Calculated properties

Crystal  System  Method  Remark  Nuclear quadrupole coupling constant C_Q of ⁶⁷Zn [MHz]  EFG asymmetry parameter η
amorphous In-Zn oxide (In:Zn = 1:1)  Zn atom (neighbours O at 1.96, 1.97, 2.03, 2.09 and 2.35 Å; nearest metal Zn at 2.95 Å; 2.41 Å from the defect) at interstitial H (charge +1; as a hydroxyl; nearest metals Zn at 2.2 Å, Zn at 2.4 Å, Zn at 2.5 Å, In at 2.6 Å and In at 2.7 Å)  r2SCAN meta-GGA  such values missed their lab check; a learned potential made the glass; includes a lasting rearrangement of the glass  24.8  0.36